At the HSE level, the (001) face of SnGe [P2_1, #4] (hydrogen-terminated film, 15.1 Å thick) shows an EA of 4.10 eV.